Computed values

| Crystal | Space group | Case | Functional | Result |
|---|---|---|---|---|
| Mg3La4Co2 | P2/m | (110) surface, 9.9 Å film | PBEsol+DMFT | calculated E_g 0.00 eV |
| ordered W0.75Mo0.25S1.25Te0.75 | Pm, No. 6 | - | r2SCAN+rVV10 | unit cell dimension a 5.702 angstrom; b lattice parameter 3.299 angstrom; c 13.29 angstrom |